| formula | case | method | remark | min. I-Ir bond length (to surface) [angstrom] | longest I–Ir(surf) bond length [angstrom] | height above the topmost non-hydrogen atom of the adsorbate-free surface [angstrom] |
|---|---|---|---|---|---|---|
| Ir(111), with a quarter layer of O in fcc hollows (2×2) | I atom (bonded to 3 Ir of the surface) of reacted TiI4 (split into I3Ti (on Ir and O) and I (on Ir)), coverage 0.98 per nm² | r²SCAN+rVV10 | other products may be lower | 2.69 | 2.73 | 1.0 |